Calculated properties

When gaseous Co(NMe2)2 (name: bis(dimethylamido)cobalt) is calculated with CCSD(T)//ωB97X-D3(BJ) (remark: not checked against measurements; a ground state's spin is unsure), the adiabatic ionization energy (AIE) is 6.88 eV.

We ran ωB97M-V//ωB97X-D3(BJ) on gaseous Si(OMe)2(Me-amd) (name: (N,N'-dimethylacetamidinato)dimethoxosilicon) (remark: not checked against measurements) and found that its adiabatic ionization energy (AIE) is 4.25 eV.